Compound & System & Theory & Remark & Result \\
\hline
bare SnO₂(110) in the rutile structure & ordered monolayer of the thiol C11H24S (R-SH → RS* + H*, R = undecyl, H* on a surface anion), areal density 4.66 nm⁻², 2-molecule supercell & optB88-vdW on rev-vdW-DF2 geometries & this kind of calculation missed its lab check; sensitive to the slab's thickness; such changes were mostly too negative; may be far off, as the layer closes the slab's gap & coating-induced vacuum level shift without band bending -2.57 eV \\
clean tantalum (110) surface & ordered monolayer of the phosphonic acid C4H11O3P (R-PO(OH)2 → RPO3* + H2, R = butyl), areal density 4.35 nm⁻², 1-molecule supercell & rev-vdW-DF2 & this kind of calculation missed its lab check; such changes were mostly too negative & change in work function after coating (Δφ) -2.16 eV \\
bare monoclinic ZrO2(-111) & ordered monolayer of C6H6O (R-OH → RO* + H*, R = phenyl, H* on a surface anion), 2.25 molecules per nm², 1 per cell & BEEF-vdW on rev-vdW-DF2 geometries & this kind of calculation missed its lab check; such changes were mostly too negative & coating-induced vacuum level shift without band bending -0.44 eV \\